Formula	System	Functional	Remark	Arrhenius activation energy of the reaction from the adsorbed state (250 °C) [eV]	Log10 of the rate constant of the reaction from the adsorbed state in s⁻¹ (250 °C)	Log10 of the reverse rate constant in s⁻¹ (250 °C)	Log10 of the reaction probability per collision (250 °C)
bare TiN(100)	reaction [C2H6N]* + Ru(chd)(CO)3 → [C2H6N]Ru(chd)(CO)2* + CO (Ru(chd)(CO)3 = tricarbonyl(1,3-cyclohexadiene)ruthenium) at a full inhibitor layer of bis(dimethylamino)dimethylsilane (bound by SiMe2(NMe2)2 → SiC4H12N* + C2H6N*; 1.1 per nm²), 1.78 nm² cell, gas at 10 Pa	transition-state theory on optB88-vdW//r2SCAN+rVV10	not checked against measurements; a spectator ligand has slipped on or left its metal; from a constrained structure, not a true saddle; its electronic state is in doubt; the true top may be higher; with estimated vibrations	2.21	-8.2	3.3	-19.9